[HSE06] interstitial atom of C sitting inside the free-standing InSe monolayer (remark: the same atoms are lower as another defect; such sites, shapes and spins missed their lab check): μ_spin, net, at charge -2 = 0.0 Bohr magnetons, separation between the C atom and its closest neighbour, In, for q = -2 = 2.12 Å, atomic charge of C by Bader partitioning, total charge -2 = -1.44 e
[HSE06] free-standing 2H-MoS2 monolayer with Mo replacing one S atom and a neighbouring S atom missing from the same plane (remark: such sites, shapes and spins missed their lab check): μ_spin, net, at charge +1 = 1 Bohr magnetons
[HSE06] missing O atom near the interface of an Al2O3 film on GaN(0001), N-face (000-1) GaN/a-Al2O3 interface 2, site 4.7 Å into the Al2O3, bonded to 3 Al (remark: one site in one model): total spin moment in charge state 0 = 0.00 Bohr magnetons, shortest distance between Al atoms on opposite sides of the vacancy, charge state 0 = 3.08 Å
[HSE06] complex of one oxygen vacancy and 2 hydrogen atoms near the a-Al2O3/a-InGaZnO4 interface, 2.0 Å into the a-Al2O3 from interface 1 (remark: one site in one model): total spin moment in charge state +2 = 0.00 Bohr magnetons
[HSE06] vacant N site close to the coherent, pseudomorphic Al0.25Ga0.75N/GaN(0001) interface, 1.6 Å inside GaN from its Ga-polar (0001) interface with Al0.25Ga0.75N (interface 1), bonded to 4 Ga (remark: one site in one model): total spin moment in charge state -1 = 0.00 Bohr magnetons, shortest distance between Ga atoms on opposite sides of the vacancy, charge state -1 = 2.67 Å
[HSE06] O vacancy with added H near the interface of orthorhombic Hf0.5Zr0.5O2(100) on amorphous SiO2, offset 0.7 Å from interface no. 1 toward the interior of the orthorhombic Hf0.5Zr0.5O2 (remark: one site in one model; the passivant doesn't stay bonded at the defect; its depth differs with its charge): total spin moment in charge state +3 = 0.00 Bohr magnetons, closest-neighbor bond length of the H atom, to O, charge state +3 = 0.976 Å, partial charge of the hydrogen atom from intrinsic atomic orbitals, charge state +3 = 0.39 e
[HSE06] an O vacancy near the interface of SiO2 on Si3N4, 1.5 Å into the amorphous SiO2 from interface 1, at a site bonded to 2 Si (remark: one site in one model): total spin moment in charge state +2 = 0.00 Bohr magnetons, shortest distance between Si atoms on opposite sides of the vacancy, charge state +2 = 4.04 Å
[HSE06] O vacancy near the amorphous ZrO2/amorphous Al2O3 interface, 3.0 Å deep in the a-Al2O3 layer measured from interface 1, bonded to 3 Al (remark: one site in one model): total spin moment in charge state +1 = 1 Bohr magnetons, shortest distance between Al atoms on opposite sides of the vacancy, charge state +1 = 3.26 Å, max. Hirshfeld spin per atom (Al, q = +1) = 0.45 Bohr magnetons
[HSE06] a vacancy of W beside an adatom of H in free-standing monolayer 2H-WS2 (remark: the spin is unsure; may be a broken-symmetry spin state; such sites, shapes and spins missed their lab check): μ_spin, net, at charge -1 = 0.0 Bohr magnetons
[HSE06] Si vacancy near the interface of coherently strained Si0.75Ge0.25 on a Si(001) substrate, Si side of interface 1, 3.4 Å in, site bound to 4 Si (remark: one site in one model): total spin moment in charge state -1 = 1 Bohr magnetons, shortest distance between Si atoms on opposite sides of the vacancy, charge state -1 = 2.76 Å, max. Hirshfeld spin per atom (Si, q = -1) = 0.24 Bohr magnetons
[HSE06] Ge_db + F (site back-bonded to three Ge) near the interface of a HfO2 film on a Ge(001) substrate, at a depth of 0.4 Å in Ge, measured from interface 1 between its upper (001) face and HfO2 (remark: one site in one model): total spin moment in charge state 0 = 0.00 Bohr magnetons, closest-neighbor bond length of the F atom, to Ge, charge state 0 = 1.784 Å, partial charge of the fluorine atom from intrinsic atomic orbitals, charge state 0 = -0.54 e
[HSE06+D3(BJ)] O dangling bond (backed by one Al) with F in place of the O near the interface of amorphous Al2O3 on monolayer MoS2, 0.3 Å into the a-Al2O3 from interface 2 (remark: one site in one model): total spin moment in charge state 0 = 0.00 Bohr magnetons, closest-neighbor bond length of the F atom, to Al, charge state 0 = 1.661 Å, partial charge of the fluorine atom from intrinsic atomic orbitals, charge state 0 = -0.60 e
[HSE06] Si4O5N2 on (001)-oriented Si, Si dangling bond (backed by three Si, a model of the Pb1 centre) with B in place of the Si near the interface, depth in Si = 1.1 Å, relative to interface 2 (remark: one site in one model): total spin moment in charge state 0 = 0.00 Bohr magnetons, closest-neighbor bond length of the B atom, to Si, charge state 0 = 2.012 Å, partial charge of the boron atom from intrinsic atomic orbitals, charge state 0 = -0.52 e
[HSE06] Si vacancy near the interface of SiO2 on the polar faces of 4H-SiC (model 4), 3.8 Å from the SiO2/4H-SiC(000-1) interface (C face, interface 2), on the SiC side, site bonded to 4 C (remark: one site in one model): total spin moment in charge state -4 = 0.00 Bohr magnetons, shortest distance between C atoms on opposite sides of the vacancy, charge state -4 = 3.36 Å
[HSE06] As3≡Ga• dangling bond near the HfO2/GaAs(110) interface, 0.9 Å into the GaAs from interface 1, its upper (110) face against HfO2 (remark: one site in one model): total spin moment in charge state +1 = 0.00 Bohr magnetons, closest-neighbor bond length of the Ga atom, to As, charge state +1 = 2.412 Å, partial charge of the gallium atom from intrinsic atomic orbitals, charge state +1 = 0.25 e
[HSE06] an N vacancy near the interface of Si3N4 on the polar faces of Al0.25Ga0.75N, 3.3 Å into the Al0.25Ga0.75N from interface 2, the N face, (000-1), of Al0.25Ga0.75N against Si3N4, at a site bonded to 1 Al + 3 Ga (remark: one site in one model): total spin moment in charge state 0 = 1 Bohr magnetons, closest Al···Ga approach across the vacancy at charge state 0 = 2.93 Å, max. Hirshfeld spin per atom (Al, q = 0) = 0.16 Bohr magnetons
[HSE06] a Si dangling bond (backed by three Si) near the interface of HfSiO4 on Si(001), 0.7 Å into the Si from interface 1, the upper (001) face of Si against HfSiO4 (remark: one site in one model): total spin moment in charge state 0 = 1 Bohr magnetons, shortest bond length of the Si atom, to Si, charge state 0 = 2.32 Å, partial charge of the silicon atom from intrinsic atomic orbitals, charge state 0 = -0.03 e, max. Hirshfeld spin per atom (Si, q = 0) = 0.57 Bohr magnetons
[HSE06] Hf_Ga + H near the interface of amorphous HfO2 on amorphous InGaZnO4, 2.9 Å into the a-InGaZnO4 from interface 1 (remark: one site in one model): total spin moment in charge state +2 = 0.00 Bohr magnetons
[HSE06] Re on W's site beside an adatom of H in free-standing monolayer 2H-WSe2 (remark: the same atoms are lower as another defect; such sites, shapes and spins missed their lab check): μ_spin, net, at charge 0 = 0.0 Bohr magnetons, separation between the Re atom and its closest neighbour, Se, for q = 0 = 2.46 Å, atomic charge of Re by Bader partitioning, total charge 0 = 0.57 e, separation between the H atom and its closest neighbour, Se, for q = 0 = 1.54 Å, z(H) − z(outer atomic plane), charge state q = 0 = 1.17 Å, atomic charge of H by Bader partitioning, total charge 0 = -0.15 e
[HSE06] missing O atom with N added, near the boundary of amorphous HfO2 on amorphous InGaZn4O7, 0.9 Å into the a-InGaZn4O7 from interface 2 (remark: one site in one model): total spin moment in charge state 0 = 1 Bohr magnetons, closest-neighbor bond length of the N atom, to Zn, charge state 0 = 1.929 Å, partial charge of the nitrogen atom from intrinsic atomic orbitals, charge state 0 = -0.96 e, max. Hirshfeld spin per atom (N, q = 0) = 0.72 Bohr magnetons
[r2SCAN] single Na interstitial in amorphous SiOₓ, x = 1.75, charge state +1, averaged over cells (remark: the glass is a bond-switching model): transition-state total magnetic moment for migration = 0 Bohr magnetons, nearest-neighbor distance of Na at the transition state of migration = 2.30 Å, strain energy of the amorphous host at the migration saddle point = 0.41 eV
[HSE06] O vacancy near the amorphous HfO2/amorphous Al2O3 interface, 5.2 Å deep in the a-HfO2 layer measured from interface 2, bonded to 4 Hf (remark: one site in one model): total spin moment in charge state -1 = 1 Bohr magnetons, shortest distance between Hf atoms on opposite sides of the vacancy, charge state -1 = 3.19 Å, max. Hirshfeld spin per atom (Hf, q = -1) = 0.42 Bohr magnetons
[HSE06] H_i close to the Si(001)–HfO2 boundary, 0.9 Å into the Si from interface 1, the upper (001) face of Si against HfO2, bonded to 1 O at charge +1, bonded to 1 Si at charge -1 (remark: one site in one model; its depth differs with its charge): total spin moment in charge state +1 = 0.00 Bohr magnetons, closest-neighbor bond length of the H atom, to O, charge state +1 = 0.969 Å, partial charge of the hydrogen atom from intrinsic atomic orbitals, charge state +1 = 0.38 e
[HSE06] an O vacancy with added N near the interface of amorphous HfO2 on amorphous In2O3, 5.4 Å into the amorphous HfO2 from interface 1 (remark: one site in one model): total spin moment in charge state +1 = 0.00 Bohr magnetons, closest-neighbor bond length of the N atom, to O, charge state +1 = 1.504 Å, partial charge of the nitrogen atom from intrinsic atomic orbitals, charge state +1 = -0.50 e
[HSE06] interstitial H near the interface of amorphous SiO2 on amorphous InGaZnO4, 1.9 Å into the amorphous InGaZnO4 from interface 2, bonded to 1 O at charge +1, bonded to 1 O at charge -1 (remark: one site in one model; the H stays a proton, with its electrons on the stack's own atoms): total spin moment in charge state -1 = 0.00 Bohr magnetons, closest-neighbor bond length of the H atom, to O, charge state -1 = 0.994 Å, partial charge of the hydrogen atom from intrinsic atomic orbitals, charge state -1 = 0.38 e
[HSE06] O vacancy near the interface of SiO2 on the polar faces of GaN, GaN(0001)/a-SiO2, Ga face, interface 1, 1.2 Å into a-SiO2, site coordinated by 1 Ga + 1 Si (remark: one site in one model): total spin moment in charge state +1 = 1 Bohr magnetons, closest Si···Ga approach across the vacancy at charge state +1 = 4.28 Å, max. Hirshfeld spin per atom (Ga, q = +1) = 0.55 Bohr magnetons
[HSE06] V_O near the SiO2/Si0.5Ge0.5(001) interface, Si0.5Ge0.5 strained to Si, 3.0 Å deep in the a-SiO2 layer measured from interface 2, bonded to 2 Si (remark: one site in one model): total spin moment in charge state 0 = 0.00 Bohr magnetons, shortest distance between Si atoms on opposite sides of the vacancy, charge state 0 = 2.63 Å
[HSE06] missing O atom with N added, near the boundary of amorphous HfO2 on amorphous In3GaZn2O8, 0.5 Å into the a-In3GaZn2O8 from interface 2 (remark: one site in one model): total spin moment in charge state +3 = 2 Bohr magnetons, closest-neighbor bond length of the N atom, to O, charge state +3 = 1.242 Å, partial charge of the nitrogen atom from intrinsic atomic orbitals, charge state +3 = -0.24 e, max. Hirshfeld spin per atom (N, q = +3) = 0.99 Bohr magnetons
[HSE06] As3≡Ga• dangling bond near the Al2O3/In0.5Ga0.5As(110) interface, 0.8 Å deep in In0.5Ga0.5As from interface 2, the bottom (110) face of In0.5Ga0.5As in contact with Al2O3 (remark: one site in one model): total spin moment in charge state +1 = 0.00 Bohr magnetons, closest-neighbor bond length of the Ga atom, to As, charge state +1 = 2.429 Å, partial charge of the gallium atom from intrinsic atomic orbitals, charge state +1 = 0.24 e
[HSE06] a Si dangling bond (backed by one Ge, one O and one Si) near the interface of HfO2/SiO2 on Si0.5Ge0.5(001) strained to Si, 0.4 Å into the Si0.5Ge0.5 from interface 4, the lower (001) face of Si0.5Ge0.5 against SiO2 (remark: one site in one model): total spin moment in charge state +1 = 0.00 Bohr magnetons, closest-neighbor bond length of the Si atom, to O, charge state +1 = 1.599 Å, partial charge of the silicon atom from intrinsic atomic orbitals, charge state +1 = 0.84 e
[HSE06] V_O near the Al2O3/4H-SiC(0001) interface, Al2O3/4H-SiC interface #1 (Si-face, (0001)), 2.9 Å on the amorphous Al2O3 side, bonded to 3 Al (remark: one site in one model): total spin moment in charge state 0 = 0.00 Bohr magnetons, shortest distance between Al atoms on opposite sides of the vacancy, charge state 0 = 2.74 Å
[HSE06] one F adatom on the S-terminated face of free-standing Janus MoSSe monolayer (2H phase) (remark: such sites, shapes and spins missed their lab check): μ_spin, net, at charge +1 = 0.0 Bohr magnetons, separation between the F atom and its closest neighbour, S, for q = +1 = 1.58 Å, z(F) − z(outer atomic plane), charge state q = +1 = 1.41 Å, atomic charge of F by Bader partitioning, total charge +1 = -0.67 e, μ_spin, net, at charge 0 = 1 Bohr magnetons, separation between the F atom and its closest neighbour, S, for q = 0 = 1.77 Å